an optimally tuned hybrid (PBE-based) run on PbSb2O6-type SrSb2O6 [P-31m] finished: tuned fraction of short-range exact exchange = 26.8 %, spread Ω of the Wannier function used in the optimal tuning = 0.89 Å²
r²SCAN run on TcOsAl2 [P4/mmm] finished: net magnetic moment μ = 0.00 μB/atom